formula & case & theory & remark & result \\
\hline
AlN(0001) with a 3:4 ratio of adsorbed F to top-layer Al & surface Al atom (bonded to 3 N and F; 1.8 Å below the adsorbate-free surface's top heavy atom) beside reacted SiH2Cl2 (split into ClH2Si (on Al and F) and Cl (on Al)), adsorbate coverage of 1.00 per nm² & HSE06 ΔSCF on r²SCAN+rVV10 geometries & its lab check passed, but had no case like this; the slab has an unscreened polarization field; the slab's own field lowers the top's lines by roughly 0.55 eV against the substrate's; its calibration, in a metal, may not carry over; other products may be lower & Al 2p3/2 binding energy (referenced to the vacuum level of the adsorbate-free surface, calibrated to one measured line) 80.96 eV \\
bare Al(111) & surface Al atom (bonded to 7 Al, and to C of the adsorbate; 0.2 Å above the adsorbate-free surface's top heavy atom) beside intact adsorbed CO2, coverage 0.91 per nm² & PBEsol ΔSCF on r²SCAN+rVV10 geometries & its lab check passed, but had no case like this; at best metastable, as a reacted form is lower & BE(Al 2p3/2) relative to the Fermi edge with single-line experimental calibration 72.67 eV; XPS chemical shift of Al 2p3/2 from the substrate component 0.03 eV \\
surface-hydroxylated (0001) α-Al2O3 (areal density of bridging OH = 15.3 nm⁻²) & Al atom (bonded to 3 C, and to O of the surface) of intact adsorbed Al(iBu)3, adsorbate coverage of 0.73 per nm² & HSE06 ΔSCF on r²SCAN+rVV10 geometries & its lab check passed, but had no case like this; its calibration, in a metal, may not carry over & Al 2p3/2 binding energy (referenced to the vacuum level of the adsorbate-free surface, calibrated to one measured line) 76.60 eV \\